Calculated properties

HfO2 (Pca21), Si on Hf's site next to a vacancy of O, charge +1, spin 1/2, on the O site with 4 Hf at a mean 2.18 Å, about C1 symmetry, nucleus: Si with 5 O at 1.74 to 1.86 Å, part of the defect, 3.77 Å from the atom with the most spin by DD-PBE0 on HSE06 geometries (remark: the electron may be partly the host's own) -> N↑ − N↓ in the atom's Voronoi cell 0.001 electrons